DFT results

crystal, system, functional, calculated minimum vertical band gap [eV]
WMoTe4, two-dimensional crystal, GGA-PBEsol, 1.033